{"compound": "VCsCl6", "space_group": "F-43m", "method": "MACE-MPA-0 (machine-learned potential)", "E_form [eV per atom]": -1.4}